Simulation summary

GGA-PBE predicts that a substitutional indium impurity at the lead site (In(Pb)) in TiHfPb₂O₆ (P4mm) (1 in 6) has a unit-cell parameter a of 5.663 Å, a c of 4.379 Å, an average distance from the dopant site to its 8 nearest neighbors of 2.668 Å and a relative change in volume per atom of 0.060 %.